First-principles data

According to r2SCAN+rVV10, amorphous SbSe₃ has an optical dielectric constant of 8.82 and a static relative permittivity of 15.8.
At the r2SCAN+rVV10 level, amorphous Se-Sb (31 at.% Sb, balance Se) shows an optical dielectric constant of 9.52 and a static relative permittivity of 19.1.